Calculated properties

HSE06-D3(BJ)//r2SCAN+rVV10 run on Si0.5Ge0.5(100)-(2×1), with one H on each dimer atom, etch step (*GeH)(*Si)2SiH + HF(g) → (*Si)2SiHF + *GeH2 (HF breaking the Si-Ge dimer bond), at the Si that starts bonded to H at 1.49, Si at 2.35, Si at 2.36 and Ge at 2.46 Å, whose 2.46 Å bond breaks, 1.22 nm² cell (remark: not checked against measurements; one random arrangement of the alloy) finished: adsorption energy of the pre-reaction complex (negative if exothermic) = -0.15 eV, product energy relative to the separated reactants = -1.02 eV
rev-vdW-DF2//r2SCAN+rVV10 run on amorphous HfO2 with 6.7×10¹⁴ OH/cm², reaction O-H* + Hf(NMe2)4 → O-Hf(NMe2)3* + HNMe2 (Hf(NMe2)4 = tetrakis(dimethylamido)hafnium) at a full inhibitor layer of trichloro(propyl)silane (bound by Si(nPr)Cl3 + H* → SiC3H7Cl2* + HCl; 2.5 per nm²), 1.19 nm² cell (remark: not checked against measurements; a surface atom is drawn up, over an unknown barrier; one patch of a glass that a learned potential made; other bonds change too) finished: reaction energy with the products still adsorbed, referenced to the separated reactants = -0.34 eV
PBEsol at r2SCAN's lattice run on zinc-blende InP (F-43m), N on P's site next to a vacancy of P, charge +3, Cs symmetry, local vibrational mode: the highest of 3, mainly a stretch of In-N finished: harmonic vibrational frequency (64-site supercell, single k-point) = 493 cm-1
r2SCAN+rVV10 with HSE06 band edges run on GeAsSe (Pnna), P_i (remark: a lower state may be missing; the guest may have taken a host atom's site; a charge may not be stable) finished: ε(+3/+2) − Ev = 0.13 eV, Ec − ε(+3/+2) = 2.14 eV, ε(+2/+1) − Ev = 0.62 eV, Ec − ε(+2/+1) = 1.65 eV
HSE06 (partly with r2SCAN force constants) + T-matrix and Boltzmann transport run on wurtzite ZnO (P63mc), N on O's site, charge -1, no free-carrier scattering, 1e20 defects/cm³ (remark: the same calculation in r2SCAN missed its lab check on dopants that give free carriers; the defect's scattering is probably a little low; the longest shear waves are probably too slow) finished: ⟨τph-def⁻¹⟩ at 0.5 THz = 0.0034 ns⁻¹, ⟨τph-def⁻¹⟩ at 1 THz = 0.054 ns⁻¹
one-shot HSE06 on r2SCAN+rVV10 orbitals and geometries run on freestanding (001)-oriented tetragonal Hf0.5Zr0.5O2 (P42/nmc) thin film with a thickness of 6 cation layers, indexed on a 3.6 × 3.6 × 5.2 Å cell, Hf and Zr in alternate planes, with 1 × (O replaced by 2 Cl) on each face per 26 Å² cell (remark: not checked against measurements) finished: energy of the parent bulk crystal relative to the bulk monoclinic (P21/c) phase = 125.5 meV per cation
r2SCAN+rVV10 run on the 180° domain wall on (11-20) in wurtzite CdSe, the armchair inversion boundary finished: average length of the bonds formed by Cd within a ferroelectric domain = 2.642 Å, d_mean(Cd) at the domain wall = 2.647 Å, avg. Cd bond length, DW migration TS = 2.636 Å
scalar-relativistic LDA run on an isolated pair of neutral Na and Fe atoms, lowest electronic state found, relative to the separate atoms (remark: not checked against measurements) finished: interatomic potential at 0.45 Å = 780.7 eV, interatomic potential at 0.5 Å = 564.6 eV, interatomic potential at 0.6 Å = 318.2 eV, interatomic potential at 0.7 Å = 194.4 eV, interatomic potential at 0.8 Å = 123.6 eV, interatomic potential at 0.9 Å = 78.10 eV
DFT-LDA run on sphalerite-type AlN with In occupying 25% of the cation sublattice, stress-free, one quasi-random Al36In12N48 cell (remark: the same calculation in HSE06 missed its lab check) finished: calculated energy gap (counting any defect levels) = 2.40 eV
rev-vdW-DF2 run on reaction WO(Cp)* → W(Cp)* + O* on W(110) (remark: this method puts whole depositions too far uphill) finished: ΔE_rxn (species adsorbed separately) = -0.11 eV
ωB97M-V//ωB97X-D3(BJ) run on gaseous Ru(O2CH)⁺, triplet, cation of: (formato)ruthenium finished: electronic energy of the S = 2 state relative to the S = 1 state = 0.33 eV
r2SCAN on r2SCAN+rVV10 geometries run on a-InGaZnO4, one H2 molecule, at one cell's lowest site, centred 2.04 Å from the nearest atom of the undisturbed glass, closest contact H to O 1.99 Å (remark: not checked against measurements; a learned potential made the glass; bonds of the glass change; for the intact gas, which may also react with the glass) finished: gas insertion energy E_ins (w.r.t. the free gas, negative for binding) = 0.36 eV
unimolecular rate theory on ωB97M(2)//PBE0-D3(BJ) run on gaseous MoOF2, 10 Pa in 100 Pa of N2 (remark: the same calculation in ωB97M-V missed its lab check on main-group rates) finished: upper bound on the total one-step unimolecular decomposition rate constant, as log10(k/s⁻¹), at 100 °C = -60.3, upper bound on the total one-step unimolecular decomposition rate constant, as log10(k/s⁻¹), at 200 °C = -44.8, upper bound on the total one-step unimolecular decomposition rate constant, as log10(k/s⁻¹), at 300 °C = -34.8, upper bound on the total one-step unimolecular decomposition rate constant, as log10(k/s⁻¹), at 400 °C = -27.8
PBE0-D3(BJ)//ωB97X-D3(BJ) run on reaction TeO(OH)(g) → TeO(g) + OH(g) (remark: not checked against measurements) finished: dissociation energy at 0 K = 2.67 eV
transition-state theory on optB88-vdW//r2SCAN+rVV10 run on methylated amorphous SiO2 (a model of SiOCH), with 2.8 Si-CH3 and 1.4 OH per nm², reaction O-H* + TaCl5 → O-TaCl4* + HCl at a full inhibitor layer of (dimethylamino)trimethylsilane (bound by SiMe3(NMe2) + H* → SiC3H9* + C2H7N; 0.7 per nm²), 1.45 nm² cell, gas at 10 Pa (remark: not checked against measurements; one patch of a glass that a learned potential made; the slab may have a lower form; with estimated vibrations) finished: log10(k/s⁻¹) from the adsorbed state at 400 °C = -2.1
LC-ωPBE-D3(BJ)/SMD//B3LYP-D4 run on Si–O bond-breaking step in the wet etching of SiO2 (modeled by the SiF3-OSi(OH)3 cluster) by aqueous HO2⁻ with retention of the etchant's O–O bond, 3 further explicit waters, etchant at 1 mol/L, associative path (remark: this method missed its lab check) finished: free energy of activation ΔG_act (25 °C, max. rise from reactants or any prior minimum, even off-path) = 55.4 kJ/mol, log10 of the per-bond transition state theory rate in s⁻¹ at 25 °C in 1 M etchant = 3.1